formula & space group & case & method & remark & result \\
\hline
Ag₂Ga₃Al₆ & R3̄m & neutral Ga vacancy (V_{Ga}) (site 2 of 2), 44-atom cell, from the pure elements & PBEsol & doubtful & E_form 0.64 eV \\
BaYP₂O₈ & P3̄m1 & Si incorporated on the P sublattice (Si_{P}), 1 in 6 & HSE06 & - & substitution energy E_sub 2.79 eV \\